Simulation summary

Crystal	Space group	System	Method	Remark	Result
Sc6As2S	P-62m	-	r²SCAN+rVV10	-	average volume per atom 19 Å3/atom
CuGa	Pnma	-	r2SCAN	-	G 45 GPa; Young modulus 119 GPa
BeIn2Se4(1 1 0)	I-4	-	r²SCAN+rVV10	may be polar	surface energy σ 0.7 J m⁻²
Y2(CN2)3	C2/m	-	r²SCANh	-	heat of formation -0.9 eV per atom
HfTeSe	P3m1	-	r²SCAN+D4	-	bulk modulus K 27 GPa
Bi2ZnO4	C2/m	-	r²SCAN+rVV10	-	calculated density 8.83 g/cc; E_hull (compound itself excluded from the hull) 57 meV per atom; cohesive energy Ec 3.98 eV per atom
Y7V8AsO32	I-4	-	r2SCAN	-	calculated density 4.79 g/cc; E_hull (compound itself excluded from the hull) 59 meV per atom; cohesive energy Ec 6.40 eV per atom
Hf4Al3(10-10)	P6/mmm	-	r2SCAN	-	surface energy σ 2.1 J m⁻²
Li3OCl	Pm-3m	neutral Li vacancy (V(Li))	r2SCAN	-	ΔM_tot per vacancy 0.98 μ_B
MgGa2SnN4	Pmn21	neutral N vacancy (V(N))	r2SCAN	unsure	ΔM_tot per vacancy 0.00 μ_B
Y7SbS5	Cmcm	-	r²SCAN+rVV10	-	G 44 GPa; Young modulus 113 GPa
BaMn(CO3)F2	P63/m	neutral O vacancy (V(O)), O-rich conditions	r²SCAN+U	-	formation energy E_f 4.8 eV